AgPt (P3m1), 4 + 4 superlattice
functional: GGA-PBEsol
density of states within about 0.4 eV of the Fermi level: 0.841 states/eV per atom

FeNiB2 (Pmc21)
functional: optB88-vdW
remark: doubtful: it includes the strain energy of another functional's geometry
formation energy: -0.30 eV/atom

ordered Mg₂Si₀.₅Ge₀.₅ (P4/mmm, no. 123), 1 + 1 superlattice
functional: GGA-PBE
volume: 22.3 Å³/atom

NbOS, two-dimensional crystal, two layers, turned 180°, O over Nb
functional: PBE+D3(BJ)
remark: doubtful
work function: 5.98 eV

CuPt-ordered In₀.₅Al₀.₅P (R3m, no. 160)
functional: LAK
computed band gap: 2.06 eV
expt.: In0.5Al0.5P (alloy, F-43m): smallest direct gap = 2.61 eV (film, 6e+17 carriers per cm³, p-type cladding layer in laser structure, photoreflectance)

intermetallic CoPtNi₂ (P2/m, no. 10)
functional: EAM (force field)
shear modulus (Hill average): 65.42 GPa
Young's modulus (Hill average): 177.0 GPa

NaAgCl₂ (sodium silver chloride) (P4/nmm, no. 129), 4 + 4 superlattice
functional: PET-MAD-S 1.6+D3(BJ) (machine-learned potential)
volume: 21.2 Å³/atom

PdNiSeTe (P3m1, no. 156)
functional: rSCAN
density of states within about 0.4 eV of the Fermi level: 0.583 states/eV per atom

ordered ZrMo₀.₅W₀.₅N₂ (P6̄m2, no. 187), 2 + 2 superlattice
functional: PET-MAD-S 1.6 (machine-learned potential)
formation energy: -0.95 eV/atom

Bi₂SeTe₂, two-dimensional crystal, two layers, parallel, Te over Se
functional: r2SCAN+D3(BJ)
lattice constant a: 4.290 Å
mean distance to the nearest neighbour: 3.016 Å
height between the outermost atoms: 18.64 Å
spacing of the two layers' centres: 11.22 Å

ordered MoTe₀.₅S₀.₅Se (R3m, no. 160), 2 + 2 superlattice
functional: DFT-LDA
volume: 20.1 Å³/atom

indium monoselenide, two-dimensional crystal, two layers, parallel, Se over a hollow
functional: HSEsol
ionization potential: 6.12 eV